First-principles data

Task: estimate the SevenNet-0 (machine-learned potential) result for the neutral Cu vacancy (V_Cu) (site 3 of 3) in monoclinic Sr₂LaCu₉ in No. 12 (36-atom cell, from the pure elements).
Answer: ΔEf 0.72 eV

Task: estimate the PET-OMat-S (machine-learned potential) result for the neutral B vacancy (V_B) in trigonal Ta₂NbB₆ in No. 162 (27-atom cell, from the pure elements).
Answer: ΔEf 0.35 eV

Q: What does r2SCAN meta-GGA give for neutral vanadium on the Zn site in tetragonal Hf₂VZn in No. 123 (32-atom cell, from the pure elements) (remark: doubtful: the cells may be in different spin or electronic states, so their differences needn't come from the stated change)?
A: The ΔEf is -2.01 eV.

Q: What does BEEF-vdW give for neutral B on the Ga site (B_Ga) (site 1 of 4) in rhombohedral Ga₄BAs₃Sb₂ in No. 160 (40-atom cell, from the pure elements) (remark: doubtful: it includes the strain energy of another functional's geometry)?
A: The ΔEf is 1.44 eV.

Q: What does r2SCAN meta-GGA give for the neutral Nb vacancy (Vac_Nb) in rhombohedral VTa₂NbC₄ in No. 160 (32-atom cell, from the pure elements)?
A: The ΔEf is 4.43 eV.

Q: What does SOGGA give for the neutral Al vacancy (V_Al) (next to 1 As and 3 P) in monoclinic In₄Al₃P₂As₅ in No. 8 (56-atom cell, from the pure elements)?
A: The ΔEf is 3.15 eV.

Task: estimate the DFT-LDA result for the neutral As vacancy (V_As) (next to 3 Ga and 1 In) in monoclinic In₃Ga₃As₂Sb₄ in No. 8 (36-atom cell, from the pure elements) (remark: doubtful: it includes the strain energy of another functional's geometry).
Answer: ΔEf 2.63 eV

Q: What does mBEEF give for a neutral H interstitial (Hᵢ) in orthorhombic Ag₃GaAl₂ in No. 59 (24-atom cell, from the pure elements) (remark: doubtful: it includes the strain energy of another functional's geometry)?
A: The ΔEf is 1.02 eV.

Q: What does rVV10 give for a neutral O interstitial (Oᵢ) in trigonal NbWV₂S₈ in No. 156 (36-atom cell, from the pure elements)?
A: The ΔEf is -0.29 eV.

Q: What does r²SCAN+rVV10 give for the neutral Nb vacancy (V_Nb) in trigonal NbWTe₄ in No. 164 (48-atom cell, from the pure elements)?
A: The ΔEf is 2.71 eV.

Q: What does HSE06 hybrid DFT give for a neutral As-on-P antisite (site 1 of 3) in Nb4AsP3 in Pc (32-atom cell, from the pure elements) (remark: doubtful: it includes the strain energy of another functional's geometry)?
A: The ΔEf is 0.64 eV.

Q: What does r2SCAN meta-GGA give for neutral Au on the Pd site (Au_Pd) in rhombohedral PdAuBi₆ in No. 148 (32-atom cell, from the pure elements)?
A: The ΔEf is 0.58 eV.

Q: What does r2SCAN meta-GGA give for neutral Rh on the Ge site (Rh_Ge) in tetragonal CaPdRhGe₂ in No. 119 (25-atom cell, from the pure elements)?
A: The ΔEf is 1.12 eV.

Q: What does r2SCAN meta-GGA give for a neutral O interstitial (Oᵢ) in hexagonal V₅P₃N in No. 193 (36-atom cell, from the pure elements)?
A: The ΔEf is 2.19 eV.

Task: estimate the HSE06 hybrid DFT result for a neutral Co-on-Sn antisite in Zr3CoAl3Sn2 in P31m (27-atom cell, from the pure elements) (remark: doubtful: it includes the strain energy of another functional's geometry).
Answer: ΔEf 0.62 eV

Task: estimate the HSE06 hybrid DFT result for the neutral Sn vacancy (V_Sn) (next to 1 Ag and 6 Au) in orthorhombic Au₅Ag₃In₆Sn₂ in No. 25 (32-atom cell, from the pure elements) (remark: doubtful: it includes the strain energy of another functional's geometry).
Answer: ΔEf 1.00 eV

Q: What does DFT (PBEsol) give for the neutral Cl vacancy (V_Cl) in tetragonal KAcCl₄ in No. 123 (24-atom cell, from the pure elements)?
A: The ΔEf is 4.42 eV.

Q: What does SOGGA give for neutral Ir on the Cu site (Ir_Cu) in tetragonal Sc₂IrCu in No. 123 (32-atom cell, from the pure elements) (remark: doubtful: it includes the strain energy of another functional's geometry)?
A: The ΔEf is -1.45 eV.

Task: estimate the HSE06 hybrid DFT result for the neutral S vacancy (V_S) (site 2 of 3) in monoclinic NbW₃S₃Se₅ in No. 6 (24-atom cell, from the pure elements) (remark: doubtful: it includes the strain energy of another functional's geometry).
Answer: ΔEf 3.62 eV

Task: estimate the MS1 result for a neutral H interstitial (Hᵢ) in monoclinic In₆NAs₅ in No. 8 (36-atom cell, from the pure elements) (remark: doubtful: it includes the strain energy of another functional's geometry).
Answer: ΔEf 0.26 eV

Q: What does PET-MAD-S 1.6 (machine-learned potential) give for a neutral Bi vacancy in Sc6RuBi2 in P-62m (27-atom cell, from the pure elements)?
A: The ΔEf is 3.50 eV.

Task: estimate the MACE-MPA-0 (machine-learned potential) result for the neutral Pd vacancy (V_Pd) (site 4 of 4) in triclinic MgPt₂Pd₈ in No. 2 (33-atom cell, from the pure elements).
Answer: ΔEf 1.29 eV

Task: estimate the TPSS result for the neutral Al vacancy (V_Al) in tetragonal Ti₃Cu₂Al in No. 123 (24-atom cell, from the pure elements) (remark: doubtful: it includes the strain energy of another functional's geometry).
Answer: ΔEf 3.50 eV

Task: estimate the r2SCAN meta-GGA result for neutral Ge on the C site (Ge_C) in monoclinic Ge₅Si₂C in No. 6 (32-atom cell, from the pure elements).
Answer: ΔEf -2.36 eV

Q: What does r²SCAN+SOC give for a neutral Bi-on-La antisite (next to 2 Bi, 8 La and 2 Sn) in La6SnBi in P4/mmm (32-atom cell, from the pure elements) (remark: doubtful: it includes the strain energy of another functional's geometry)?
A: The ΔEf is -1.11 eV.

Q: What does r2SCAN meta-GGA give for neutral Ga on the Cu site (Ga_Cu) in tetragonal Cu₂MnGaSe₄ in No. 121 (32-atom cell, from the pure elements)?
A: The ΔEf is -1.16 eV.

Task: estimate the DFT (PBEsol) result for a neutral B vacancy in In2BPAs2 in Imm2 (30-atom cell, from the pure elements).
Answer: ΔEf -0.88 eV

Q: What does DFT-LDA give for a neutral N vacancy (site 4 of 5) in InGaN2 in Amm2 (32-atom cell, from the pure elements) (remark: doubtful: it includes the strain energy of another functional's geometry)?
A: The ΔEf is 3.22 eV.

Task: estimate the r2SCAN meta-GGA result for a neutral Zn interstitial in SrZn4Si3 in P4/mmm (32-atom cell, from the pure elements).
Answer: ΔEf 1.62 eV

Q: What does TM give for a neutral B interstitial (Bᵢ) in hexagonal ScHfN₂ in No. 194 (32-atom cell, from the pure elements) (remark: doubtful: it includes the strain energy of another functional's geometry)?
A: The ΔEf is 3.96 eV.

Task: estimate the MACE-MPA-0 (machine-learned potential) result for a neutral Ag interstitial (Agᵢ) in tetragonal silver aluminum oxide in No. 122 (32-atom cell, from the pure elements).
Answer: ΔEf 2.70 eV

Q: What does HSE06 hybrid DFT give for neutral In on the Ga site (In_Ga) (site 5 of 5) in monoclinic ordered In₀.₃₇₅Ga₀.₆₂₅P in No. 8 (48-atom cell, from the pure elements) (remark: doubtful: it includes the strain energy of another functional's geometry)?
A: The ΔEf is 0.32 eV.